{"compound": "As2 Rb4 S5", "space_group": "Cm", "system": "(100)-oriented surface", "method": "r²SCAN", "surface energy per unit area [J m⁻²]": 0.2}
{"compound": "Al1 Cu1 Fe1", "space_group": "P4/nmm", "system": "(110)-oriented surface", "method": "r²SCAN", "surface energy per unit area [J m⁻²]": 1.7}
{"compound": "Ba2AlSbS5", "space_group": "Pnma", "system": "(100) surface", "method": "r²SCAN+rVV10", "surface energy per unit area [J m⁻²]": 0.5}
{"compound": "fluorite-type SrCl2", "space_group": "Fm-3m", "system": "(111) surface", "method": "r²SCAN", "surface energy per unit area [J m⁻²]": 0.2}
{"compound": "P", "space_group": "C2/m", "system": "(100) surface", "method": "r²SCAN+rVV10", "surface energy per unit area [J m⁻²]": 0.1}
{"compound": "Sc2OsAu", "space_group": "Fm-3m", "system": "(331) surface", "method": "r²SCAN", "surface energy per unit area [J m⁻²]": 1.7}
{"compound": "Mg2 Ni7", "space_group": "C2/m", "system": "(110)-oriented surface", "method": "PBEsol", "surface energy per unit area [J m⁻²]": 2.0}
{"compound": "Mo2 N1", "space_group": "I41/amd", "system": "(105)-oriented surface", "method": "r²SCAN", "surface energy per unit area [J m⁻²]": 2.4}
{"compound": "MnNb2O6", "space_group": "Pbcn", "system": "(111) surface", "method": "r²SCAN", "remark": "perhaps lowered by a distortion", "surface energy per unit area [J m⁻²]": 1.0}
{"compound": "Ag1 Bi5 Nb4 O18", "space_group": "Cm", "system": "(010)-oriented surface", "method": "r²SCAN+rVV10", "surface energy per unit area [J m⁻²]": 1.0}
{"compound": "Co1 Pt1 Ti1", "space_group": "Cmcm", "system": "(010)-oriented surface", "method": "r²SCAN", "surface energy per unit area [J m⁻²]": 2.1}
{"compound": "Sr2AuPb2", "space_group": "C2/m", "system": "(20-1) surface", "method": "r²SCAN", "surface energy per unit area [J m⁻²]": 0.5}
{"compound": "Ni6 Pt5", "space_group": "P1", "system": "(011)-oriented surface", "method": "r²SCAN", "surface energy per unit area [J m⁻²]": 1.9}
{"compound": "Cu2 Sn1 Th1", "space_group": "P63/mmc", "system": "(20-23)-oriented surface", "method": "r²SCAN", "surface energy per unit area [J m⁻²]": 1.4}
{"compound": "Ga4 Ge1 Sb2 Se1", "space_group": "I-42m", "system": "(101)-oriented surface", "method": "r²SCAN", "surface energy per unit area [J m⁻²]": 0.6}
{"compound": "P2 Sr1", "space_group": "Pna21", "system": "(100)-oriented surface", "method": "r²SCAN", "surface energy per unit area [J m⁻²]": 0.3}